DFT results

trigonal ordered Rb₀.₅Li₀.₅S (P3m1) was studied in PBE, where its mean electron effective mass equals 0.72 m_e.
Within r2SCAN, GeSi7C8 (Pm) (remark: doubtful) is found to have a mean electron effective mass of 0.35 m_e.
Within GFN1-xTB (tight binding), rhombohedral ordered Si₀.₅Ge₀.₅ (R3m) (under biaxial strain of +1% in the (112̄0) plane, other dimensions fixed) (remark: doubtful: the gap is so narrow that the bands may be inverted) is found to have a mean electron effective mass of 0.31 m_e.
Within PBE, monoclinic scandium gallium aluminum nitride (Sc₂GaAl₂N₅) (C2/m) (constrained to the Sc₂InAl₂N₅ lattice) is found to have a mean electron effective mass of 0.49 m_e.